- A15 Zr3Au: DFT-PBE magnetic moment 0.0 μB per atom
- Hf3Ni3Sb4 (space group #38): r²SCAN+rVV10 magnetic moment 0.0 μB per atom
- TlCuMn2Te3 (space group #67): r²SCAN+rVV10 magnetic moment 0.0 μB per atom
- RbTlO2 (space group #166): r²SCAN+rVV10 magnetic moment 0.0 μB per atom
- LiCrO2 (space group #186): r²SCAN+U magnetic moment 0.0 μB per atom
- Hg2OCl (space group C2/c): hybrid DFT (HSE06) magnetic moment 0.0 μB per atom
- MgInGaO4 (space group R3m): DFT (r2SCAN) magnetic moment 0.0 μB per atom
- LiBS2O8 (space group #81): DFT (r2SCAN) magnetic moment 0.0 μB per atom